Simulation summary

PBEsol on HSE06 geometries run on sapphire (aluminum oxide), complex formed by zinc substituting for aluminum and an oxygen vacancy (ZnAl–VO), charge +2, spin 1/2, about C1 symmetry finished: total net spin on aluminum atoms = 0.00 electrons, total net spin on oxygen atoms = 0.87 electrons, total net spin on zinc atoms = 0.13 electrons